Q: What does DFT-r2SCAN give for KSrBe<sub>2</sub>(BO<sub>3</sub>)<sub>2</sub>F [P6<sub>3</sub>/m]?
A: The B–O nearest-neighbor distance is 1.37 angstrom, the Be–O nearest-neighbor distance is 1.60 angstrom, the Be–F nearest-neighbor distance is 1.68 angstrom, the Sr–O nearest-neighbor distance is 2.53 angstrom and the K–F nearest-neighbor distance is 2.76 angstrom.

Q: What does DFT-r2SCAN give for NaS2 [I-42d]?
A: The smallest sulfur–sulfur separation d<sub>min</sub> is 2.06 angstrom and the Na–S nearest-neighbor distance is 2.83 angstrom.

Task: estimate the DFT-r2SCAN result for magnesium phosphide (Mg<sub>3</sub>P<sub>2</sub>) [Ia-3].
Answer: Mg–P nearest-neighbor distance 2.53 angstrom

Task: estimate the DFT-r2SCAN result for Ce2US3 [P-3m1].
Answer: U–S nearest-neighbor distance 2.82 angstrom and Ce–S nearest-neighbor distance 2.87 angstrom